Simulation summary

| Compound | Symmetry | Case | Functional | Remark | Result |
|---|---|---|---|---|---|
| MnNi3Zn2 | P4/mmm | In substituting for Zn, 1 in 8 | r²SCAN | - | average DOS within approximately ±0.4 eV of the Fermi level 0.432 states/eV per atom; degree of spin polarisation around EF -19.69 %; net μ_spin per cell 21.07 Bohr magnetons; maximum local spin moment 3.801 Bohr magnetons |
| FeCo6Pd2 | C2/m | - | PBEsol | - | average DOS within approximately ±0.4 eV of the Fermi level 0.981 states/eV per atom; degree of spin polarisation around EF -60.07 %; maximum local spin moment 2.697 Bohr magnetons |
| rubidium nickel tribromide (RbNiBr3) | P63/mmc | - | r2SCAN+rVV10 | not the ground state | maximum local spin moment 1.550 Bohr magnetons |
| ordered In0.25Ga0.75As0.25P0.25Sb0.5 | I212121 | - | LAK | doubtful: it includes the strain energy of another functional's geometry | alloy formation enthalpy from the P-4m2 parent compounds InGa3P2Sb2 and InGa3As2Sb2 0.122 meV per atom |
| SrIr5Zn7 | C2 | neutral Ir-on-Zn antisite (next to 4 Ir and 6 Zn), 26-atom cell, from the pure elements | PET-OMAD-S (machine-learned potential) | - | E_f 1.3 eV |
| Pd3Se4 | C2/m | (001) facet, film 11.1 angstroms in thickness | r²SCAN | - | E_surf 0.9 J m⁻² |
| MgCd2S3 | P3m1 | N incorporated on the S sublattice (NS) (site 1 of 6), 1/18 substitution | r²SCAN | doubtful: the moment doesn't fit the electron count, so bands are partly filled on this k-mesh | net μ_spin per cell 0.749 Bohr magnetons; maximum local spin moment 0.239 Bohr magnetons |
| ScAuIn5 | P4/mmm | Al incorporated on the In sublattice (AlIn) (11-fold site), 1/20 substitution | r²SCAN | - | cell length a 4.706 Å; length of lattice vector c 7.320 Å; average distance from the dopant site to its 11 nearest neighbors 3.091 Å; per-atom volume change ΔV/V0 -1.127 % |
| Nb6CuAs2 | P-62m | - | HSE06 | - | average DOS within approximately ±0.4 eV of the Fermi level 0.617 states/eV per atom; maximum phonon frequency at Γ (simulation cell) 296.1 cm⁻¹ |
| WTiMo2S8 | Imm2 | neutral S antisite on the Mo site (SMo), supercell of 24 atoms | HSE06+D3(BJ) | - | average DOS within approximately ±0.4 eV of the Fermi level 0.224 states/eV per atom |
| Co2PdNi2 | R-3m | - | r2SCAN+rVV10 | doubtful: it includes the strain energy of another functional's geometry | E_f 0.1 eV atom⁻¹ |
| TlAlPo2 | I4/mcm | - | PET-MAD-S 1.6 (machine-learned potential) | - | G_Hill 11.29 GPa; VRH Young's modulus 29.10 GPa; C11 30.06 GPa; C12 16.30 GPa; C13 16.23 GPa; C33 56.88 GPa |
| Ca3SbBr3 | Pm-3m | neutral Ca vacancy defect (VCa), 28 atoms per supercell, pure elements as reference | r²SCAN | - | E_f 4.9 eV |
| Hf2Ti2VN5 | R-3m | - | MACE-MPA-0 (machine-learned potential) | - | K0 261 GPa |
| CaSc4Pd5 | P4/mmm | (110) facet, film 4.7 angstroms in thickness | r²SCAN | - | E_surf 1.1 J m⁻² |
| CsAsH2 | Cm | - | r²SCAN | - | harmonic mean of the directional hole effective masses 1.843 m_e |
| Hf2Ti2VSe10 | - | As incorporated on the Se sublattice (As_Se) (next to 1 Hf and 2 Ti) in a sheet, 5% As doping | r²SCAN | doubtful: the cells may differ in a second way, such as a distortion that only some of them made, so their differences needn't come from the stated change | degree of spin polarisation around EF 45.57 %; net μ_spin per cell 1.818 Bohr magnetons; maximum local spin moment 1.273 Bohr magnetons |
| LaScAl2 | Fm-3m | Mn incorporated on the Sc sublattice (MnSc), 1/8 substitution | HSE06 | - | average DOS within approximately ±0.4 eV of the Fermi level 0.356 states/eV per atom; degree of spin polarisation around EF 2.89 %; net μ_spin per cell 4.67 Bohr magnetons; maximum local spin moment 4.651 Bohr magnetons |
| BeHfSi | P63/mmc | (11-20) facet, film 3.7 angstroms in thickness | GAM | - | workfunction 4.3 eV |
| AgSn5Sb4 | I4/mmm | - | r2SCAN+D3(BJ)-ATM | - | V/N 28 A^3/atom |
| GeC | P2/m | neutral C vacancy (site 2 of 2), 32-atom cell, Ge-rich | SOGGA | doubtful: it includes the strain energy of another functional's geometry | E_f 3.3 eV |
| Sc2Rh5ZnB2 | P4/mbm | - | HSE06 | - | average DOS within approximately ±0.4 eV of the Fermi level 0.289 states/eV per atom |
| Ta2Ni3Ge | P63/mmc | (10-10) surface, 4.2 Å film | r²SCAN | - | E_surf 2.7 J m⁻² |
| hexagonal tungsten carbide | P-6m2 | In incorporated on the W sublattice (InW), 1/18 substitution | vdW-DF-cx | doubtful: it includes the strain energy of another functional's geometry | substitution energy E_sub 5.8 eV |
| Ca3STe2 | P63/mmc | - | PBEsol+D3(BJ) | - | V/N 27 A^3/atom |
| strontium tellurate (SrTeO4) | P2/c | (001) facet, film 10.6 angstroms in thickness | r²SCAN | - | IP 6.5 eV |
| Y6Si2SbTe3 | P-1 | - | OFR2 | - | average DOS within approximately ±0.4 eV of the Fermi level 0.246 states/eV per atom |
| CuAl8 | I4/mmm | (110) facet, film 11.9 angstroms in thickness | HSE06 | doubtful: it includes the strain energy of another functional's geometry | E_surf 1.0 J m⁻² |
| BaLa2PdO5 | P4/mbm | In substituting for Pd, 1 in 4 | r²SCAN | - | net μ_spin per cell 1 Bohr magnetons; maximum local spin moment 0.674 Bohr magnetons |
| Li2MnTeO6 | R3 | vanadium incorporated on the Te sublattice, 1/4 substitution | PBEsol | - | net μ_spin per cell 11 Bohr magnetons; maximum local spin moment 2.436 Bohr magnetons |
| NaBeP | P4/nmm | (100) surface, 5.6 Å film | HSE06 | - | theoretical min. direct gap 1.450 eV |
| NiTa2O6 | P42/mnm | (100) surface, 9.5 Å film | HSE12s | doubtful: the k-points may have missed a band edge, or a crossing of bands | theoretical E_gap 4.7 eV |